First-principles data

Formula & Symmetry & System & Method & Remark & Result \\
\hline
gas-phase reaction SiI3N(CH3)2 → SiIN(CH3)2 + I2 & - & - & PBE0-D3(BJ) & the same calculation in ωB97M-V missed its lab check on main-group barriers; the saddle lies below the separated products & Eyring activation enthalpy at 298 K (single step) 256.1 kJ mol⁻¹; transition-state entropy relative to reactants at 298 K and 1 bar, one step 8 J/(mol K) \\
amorphous HfO$_{2}$ with 6.7 OH/nm² & - & full inhibitor layer of butylamine (bound by BuNH2 + OH* → C4H10N* + H2O), supercell area 1.19 nm², surface density 4.2 molecules per nm² & r2SCAN+rVV10 & this method missed its lab check on layers' densities and losses; one patch of a glass that a learned potential made; the full layer is unfavourable at 200 °C and 100 Pa & average reaction energy per molecule 0.39 eV; ΔE$_{rxn}$ for re-adsorbing the most weakly bound molecule 0.42 eV \\
TlZr$_{2}$C MAX phase & - & relaxed using the r2SCAN functional & DFT-PBEsol & - & Fermi velocity averaged over the Fermi surface 6.20 ×10⁵ m/s \\
Ge vacancy close to the interface of a Si$_{0.5}$Ge$_{0.5}$ epilayer pseudomorphically strained to Si(001) & - & Si$_{0.5}$Ge$_{0.5}$ side of interface 1, d = 3.5 Å, NN = 2 Ge + 2 Si & DFT-HSE06 & one site in one model & net spin magnetic moment in charge state -1 1 μB; minimum silicon–silicon separation across the vacancy in the -1 charge state 2.77 angstrom; maximum Hirshfeld spin moment on a single atom (Ge), charge state -1 0.18 μB \\
H_i in amorphous InGaZnO$_{4}$ with a low mass density of 4.75 g/cm³ & - & number of atoms: 168, sample index: 4 & HSE06 (relaxed in HSE06) + transition-state theory with r2SCAN prefactors & a learned potential made the glass; the activation energy is too high, to judge by measurements & log10 D (cm²/s) at 100 °C, q = +1 -19.8; log10 D (cm²/s) at 200 °C, q = +1 -15.9; log10 D (cm²/s) at 300 °C, q = +1 -13.4; log10 D (cm²/s) at 400 °C, q = +1 -11.7 \\
a vacancy of P beside a vacancy of P in the same plane in free-standing monolayer phosphorene & - & - & rev-vdW-DF2 & depends on the cell's size; not checked against measurements & association energy (neutral pair from neutral constituents, positive = bound) 1.87 eV \\
ABC-type thermal ALD of Rh on Rh(111) (A = Rh(Me-amd)(CO)$_{2}$, B = O$_{2}$, C = H$_{2}$) & - & doses: 10 Pa for 2 s then 100 Pa for 10 s then 100 Pa for 10 s, with 5 s purges, Me-amd: N,N'-dimethylacetamidinate & a mean-field microkinetic model on RPBE//rev-vdW-DF2 (worse than guessing on published processes) & this model missed its lab check; depends on steps whose barriers are unknown; the model has no sink for the precursor's carbon, so any that stays limits growth; unlimited, CVD-like growth from an endless supply of gas, with solid C favoured; the outcome rests on a by-product's vapour pressure, which is very unsure & net Rh loading per cycle at T = 400 °C 32 atoms/nm² \\
the reaction Mo(C6H6)(CO)2* → Mo(CO)2* + C6H6* on Mo(110) & - & - & optB88-vdW//rev-vdW-DF2 & the same calculation in rev-vdW-DF2 missed its lab check; a much lower path may exist; DFT didn't follow the whole path & barrier height from the adsorbed reactant to the transition state 2.37 eV \\
AlRe$_{2}$ & I4/mmm & Al$_{\mathrm{Re}}$ & LAK + defect scattering theory & not checked against measurements & direction-averaged residual resistivity per atomic percent in the dilute limit 36.4 μΩ cm per at.% \\
alpha-cristobalite SiO$_{2}$ (101) surface carrying 4.9 × 10¹⁴ single silanols/cm² & - & band of the Si-O stretch of OH bonded to Ru and Si (mixed with the motion of the slab's own bonds; bend of CH bonded to two C and Ru; one mode per cell) at the reacting site after the step O-H* + Ru(EtCp)(dmpd) → O-Ru(EtCp)* + Hdmpd (dmpd = 2,4-dimethylpentadienyl), computational cell 1.6 nm² in area & DFT-PBEsol & such values missed their lab check in r2SCAN+rVV10; the product may have lower forms & vibrational frequency in the harmonic approximation 834 cm^-1 \\
vacant O site in amorphous In–Ga–Zn oxide (In:Ga:Zn = 1:4:1) & - & 174-atom model no. 4, E$_{F}$ = E$_{CBM}$, chemical potential from ½O$_{2}$ & DFT-HSE06 & a learned potential made the glass; not checked against measurements & formation plus migration energy for long-range diffusion, from the lowest-energy site, charge state +2 3.99 eV \\
gas-phase dissociative electron attachment e⁻ + Nb(NtBu)F → NbF⁻ + NtBu & - & - & r2SCAN-D4//ωB97X-D3(BJ) & not checked against measurements; a ground state's spin is unsure & thermodynamic threshold energy at 0 K 4.55 eV \\
bare W(110) & - & B atom (in BCl; bonded to Cl, and to 4 W of the surface) of reacted BCl3 (split into BCl (on W) and 2 × Cl (on W)), coverage 0.88 per nm² & r2SCAN ΔSCF on r2SCAN+rVV10 geometries & not checked against measurements; other products may be lower & B 1s chemical shift from boron bonded to 3 Cl in the free BCl$_{3}$ molecule, vacuum-referenced by adding the adsorbate-free surface's work function -6.84 eV; initial-state contribution to ΔCEBE(B 1s) w.r.t. B bonded to 3 Cl in an isolated BCl$_{3}$ molecule, with the work function φ of the adsorbate-free slab added -2.97 eV; screening contribution to the B 1s binding energy shift with respect to B bound to 3 Cl in gaseous BCl$_{3}$, with the work function of the adsorbate-free surface added -3.87 eV \\
formation of MoH(O)(OH)Br$_{2}$ from MoO$_{2}$Br$_{2}$ and H$_{2}$ via gas-phase addition & - & - & ωB97M-V//ωB97X-D3(BJ) & not checked against measurements & enthalpy of activation at 298 K (singlet pathway, from separated reactants) 175.6 kJ mol⁻¹ \\
GaN(10-10) fully covered with Ga-NH$_{2}$ and N-H groups (one NH$_{2}$ per top Ga, one H per top N) & - & surface N atom (bonded to H and Ga, and to Mo of the adsorbate; 0.1 Å above the adsorbate-free surface's top heavy atom) beside the adsorbed product of the step N-H* + MoO2Cl2 → N-MoO2Cl* + HCl, coverage = 1.01/nm2 & HSE06 ΔSCF on r2SCAN+rVV10 geometries & its lab check passed, but had no case like this; the product may have lower forms & N 1s binding energy (referenced to the vacuum level of the adsorbate-free surface, calibrated to one measured line) 401.61 eV; N 1s relative binding energy (substrate line set to zero) 0.43 eV \\
hydrogen interstitial defect in a-Ga-Zn-O, Ga/Zn = 1/1 & - & E$_{F}$ at the CBM, referenced to ½H$_{2}$ & DFT-HSE06 & a learned potential made the glass; not checked against measurements; some of its traps are shallow in r2SCAN, and may ionise in a larger cell & std. dev. of formation energy over sites, q = -1 0.31 eV \\
the reaction Co(CO)3(NO)* → Co(CO)2(NO)* + CO* on Si-terminated CoSi2(111) & - & - & r2SCAN+rVV10//rev-vdW-DF2 & the same calculation in rev-vdW-DF2 missed its lab check; the saddle is mainly another motion than the bond's breaking; a reactant or product has no intact minimum & barrier height from the adsorbed reactant to the transition state 0.56 eV; E$_{a}$,app (from the gas-phase reactant) 0.09 eV \\
silicon–cesium neutral-atom pair in isolation & - & lowest-energy spin-unrestricted solution found & scalar-relativistic r2SCAN & - & ⟨S**2⟩ at r = 1.2 Å 0.77; ⟨S**2⟩ at r = 1.3 Å 0.77; ⟨S**2⟩ at r = 1.4 Å 0.77; ⟨S**2⟩ at r = 1.5 Å 0.77; ⟨S**2⟩ at r = 1.6 Å 0.77; ⟨S**2⟩ at r = 1.8 Å 0.77 \\
amorphous oxide of In and Zn in the atomic ratio 1:3 & - & O atom (bonded to 1 In and 4 Zn; 3.68 Å from the defect) at interstitial H (charge +1; as a hydroxyl; nearest metals Zn at 2.2 Å, Zn at 2.3 Å, In at 2.7 Å, In at 2.8 Å and Zn at 2.9 Å) & HSE06 on r2SCAN geometries & such values missed their lab check; a learned potential made the glass & electric quadrupole coupling constant C_Q of the O-17 nucleus -1.97 MHz \\
a-SiO$_{2}$/a-InGaZnO$_{4}$ stack & - & Si atom (bonded to 3 O at 1.55 to 1.56 Å; 5.0 Å from the defect's centre; 1.7 Å into the amorphous SiO2 from the interface) at an O vacancy with added H (charge +3; 1.2 Å into the amorphous InGaZnO4 from the interface) in a stack & HSE06 ΔSCF & atoms' shifts narrowly missed their lab check; one small model of the interface; includes a wider rearrangement of the stack; atoms move off their sites; the passivant doesn't stay bonded at the defect; the frozen core made Si's shifts 12% too large in test molecules & Si 2p core-level shift (CLS) referenced to the same atom in the defect-free cell 2.46 eV \\
Si$_{30}$C$_{10}$O$_{55}$H$_{30}$ model of organosilicate glass (SiCOH) with a methyl-to-silicon ratio of 1:3 & - & reaction Si-O + H2 → Si-H + H-O of one molecule with one Si-O bond, on average for 3 bonds taken as representative & rev-vdW-DF2 on r2SCAN+rVV10 geometries & barely checked against measurements; the glass is a bond-switching model; probably about 0.2 eV too low, to judge by coupled cluster on molecules & relative TS energy ΔE$_{TS}$ (w.r.t. the gas-phase reactant and guest-free glass) 2.56 eV; activation barrier ΔE‡ referenced to the molecule's most stable precursor state at the bond 2.64 eV \\
fcc Al Σ7 (321)[-111] symmetrical tilt boundary containing Hg & - & replacing Al at the most open boundary site, coverage of one solute atom per 1.19 nm² & DFT-r2SCAN & this method missed its lab check & segregation energy relative to a substitutional site in bulk Al (negative = favorable segregation) -0.47 eV \\
gas-phase dissociative ionization e⁻ + Si2Me6 → SiMe3⁺ + SiMe3 + 2 e⁻ & - & - & CCSD(T)//ωB97X-D3(BJ) & not checked against measurements & thermodynamic threshold energy at 0 K 9.70 eV \\
Al/Ir-terminated IrAl(110): AlH(N(CH$_{3}$)$_{2}$)* -> AlH* + N(CH$_{3}$)$_{2}$* & - & - & rev-vdW-DF2 & the barrier may be far too high, as the path may not begin at the reactant's lowest pose & breaking Al-N bond distance at the TS 2.54 angstrom; abs(ν$_{imag}$) at the TS, rigid slab 164 cm^-1; transition-state net Bader charge of the adsorbate 0.61 e; ZPE difference between transition state and initial state -0.03 eV \\
fragmentation of surface-bound SiH$_{3}$CH$_{3}$ into surface-bound CH$_{3}$ and SiH$_{3}$ on the Si-terminated (021) plane of C49-type TiSi$_{2}$ (a shortest, b longest) & - & - & optB88-vdW//rev-vdW-DF2 & the same calculation in rev-vdW-DF2 missed its lab check & barrier height from the adsorbed reactant to the transition state 1.56 eV; E$_{a}$,app (from the gas-phase reactant) 1.21 eV \\
gas-phase dissociative ionization e⁻ + GaMe2Ph → GaMe2⁺ + Ph + 2 e⁻ & - & - & r2SCAN-D4//ωB97X-D3(BJ) & not checked against measurements & thermodynamic threshold energy at 0 K 9.46 eV \\
the reaction SiBrCl* → SiCl* + Br* on Si-terminated tetragonal MoSi2(112) & - & - & harmonic transition-state theory on r2SCAN+rVV10//rev-vdW-DF2 & the same calculation in rev-vdW-DF2 missed its lab check on barriers; the surface itself rearranges & log10(k$_{rev}$/s⁻¹) at 300 °C, per site at unit coverages 7.1 \\
Y-substituted polar orthorhombic Hf$_{0.5}$Zr$_{0.5}$O$_{2}$ with Y on 6.25% of cation sites and 1.56% of the O sites vacant to compensate it & - & (111) film, +2% biaxial strain, Hf$_{15}$Zr$_{15}$Y$_{2}$O$_{63}$ SQS cell, single domain, axis 1 = long axis, axis 3 ∥ P (fluorite reference) & DFT-r2SCAN & not checked against measurements & stiffness matrix element C44 76 GPa; stiffness matrix element C55 49 GPa; stiffness matrix element C66 93 GPa \\
bare Ru(0001) & - & reaction Ru(chd)(CO)3 → Ru(chd)(CO)2* + CO* (Ru(chd)(CO)3 = tricarbonyl(1,3-cyclohexadiene)ruthenium) at a full inhibitor layer of trimethoxy(propyl)silane (bound by Si(nPr)(OMe)3 → SiC6H15O3* + ½ H2; 1.9 per nm²), less one molecule per cell,, 1.57 nm² cell, gas at 10 Pa & transition-state theory on r2SCAN+rVV10 & not checked against measurements; an unconfirmed saddle; with estimated vibrations & log10 of the site-normalised net rate (s⁻¹) at 150 °C, parallel reactions not considered 4.2; log10 of the site-normalised net rate (s⁻¹) at 250 °C, parallel reactions not considered 4.2; log10 of the site-normalised net rate (s⁻¹) at 350 °C, parallel reactions not considered 4.1 \\
wurtzite AlN with Zn on 12.5% of the cation sites and W on 4.17% of the cation sites & - & stress-free, one quasi-random Al40Zn6W2N48 cell & DFT-PBEsol & not checked against measurements & lattice parameter a 3.149 angstrom; unit-cell edge c 5.020 angstrom \\
gas-phase reaction TiEt4 + NH3 → TiEt3(NH2) + C2H6 & - & - & CCSD(T)//PBE0-D3(BJ) & not checked against measurements & reaction enthalpy ΔH$_{r}$ at T = 298 K -117.9 kJ mol⁻¹ \\
the reaction CH2N* → HCN* + H* on Ni-terminated δ-Ni2Si(100) (axes b < a < c) & - & - & rev-vdW-DF2 & this method missed its lab check & barrier height from the adsorbed reactant to the transition state 0.72 eV \\